Calculations on a Ti(Si) center in Si (charge -1, spin 1/2, about D2d symmetry, nucleus: Si with 4 Si at 2.36 Å, 6.66 Å from the atom with the most spin, mean of 8 alike) with DFT-HSE06 (remark: sensitive to the k-mesh; rough, as it's sensitive to the k-mesh; the isotropic part lacks core polarization) yield a ²⁹Si isotropic hf coupling (A_xx + A_yy + A_zz)/3 of -1.11 MHz and a ²⁹Si anisotropic hyperfine parameter b (with A∥ = a + 2b) of -0.05 MHz.